Formula	System	Method	Remark	Ga 2p initial-state shift referenced to the same atom without the defect [eV]	Screening part of the defect-induced Ga 2p core-level shift (same atom, with vs. without the defect) [eV]
pseudomorphic Al0.25Ga0.75N on GaN(0001)	Ga atom (bonded to 3 N at 1.96 to 2.00 Å; 1.9 Å from the defect's centre; 3.5 Å into the Al0.25Ga0.75N from the interface at the N face (000-1) of GaN) at an N vacancy (charge 0; spin moment 1 μB; 4.1 Å into the Al0.25Ga0.75N from the interface at the N face (000-1) of GaN) in a stack	PBEsol ΔSCF on HSE06 geometries	atoms' shifts narrowly missed their lab check; one small model of the interface; the alloy is an ordered stand-in	0.31	-0.60
non-crystalline Al2O3 layer over a non-crystalline InGaZn4O7 underlayer	Ga atom (bonded to 4 O at 1.82 to 1.90 Å; 3.2 Å from the defect's centre; 3.5 Å into the amorphous InGaZn4O7 from the interface) at an O vacancy with added N (charge +2; spin moment 1 μB; 0.6 Å into the amorphous InGaZn4O7 from the interface) in a stack	PBEsol ΔSCF on HSE06 geometries	atoms' shifts narrowly missed their lab check; one small model of the interface; includes a wider rearrangement of the stack	0.19	-0.08